Simulation summary

F–Si(100)(2×1) with one Si–F bond per dimer atom, Ti atom (bonded to 4 N, and to F of the surface) of intact adsorbed Ti(NMe2)4, adsorbed at an areal density of 0.85/nm² by r2SCAN ΔSCF on r2SCAN+rVV10 geometries (remark: its lab check passed, but had no case like this; partly dissociated, with a bond stretched by over 18%; its calibration, in a metal, may not carry over; at best metastable, as a reacted form is lower; less sure for a transition metal in a compound) → binding energy E_b of the titanium 2p3/2 level with respect to the vacuum level of the surface without adsorbates (calibrated to one measured line) 461.92 eV
TiN(001)/a-ZrO2/TiN(001) stack with 5.2 extra O atoms per nm², Ti atom (bonded to 1 O at 1.97 Å and 5 N at 2.10 to 2.15 Å; 2.0 Å from the defect's centre; in the electrode's outer plane) at an O vacancy (2.0 Å into the amorphous ZrO2 from the electrode's outer plane) in a stack by LAK ΔSCF on r2SCAN geometries (remark: atoms' shifts narrowly missed their lab check; one small model of the interface; includes a wider rearrangement of the stack; atoms move off their sites; the defect has rebonded away from its first site) → Ti 2p3/2 BE (vs. E_F, calibrated to one measured line) 455.77 eV, Ti 2p XPS chemical shift from the mean line of the electrode interior in the defect-free stack 0.81 eV